DFT results

Crystal  Space group  Functional  Result
Pa₂PuO₇  R3̄m  r²SCAN shifted to the HSE06 gap  refractive index perpendicular to the c axis at 589 nm 2.28; index of refraction along c at a wavelength of 589 nm 2.33
AlI₂Cl  Cm  r²SCAN+rVV10 shifted to the HSE06 gap  refractive index at 589 nm at 50° to the c axis 1.90; index of refraction along b at a wavelength of 589 nm 1.99; refractive index at 589 nm in a direction 24° from the a axis 2.00
BiMoO₄F  P2₁/c  r²SCAN shifted to the HSE06 gap  refractive index at 589 nm at 31° to the c axis 2.15; index of refraction along b at a wavelength of 589 nm 2.22; refractive index at 589 nm in a direction 55° from the a axis 2.23
BaCr₂S₄  Pmmn  r²SCAN shifted to the HSE06 gap  index of refraction along a at a wavelength of 589 nm 2.98; index of refraction along b at a wavelength of 589 nm 2.76; index of refraction along c at a wavelength of 589 nm 3.00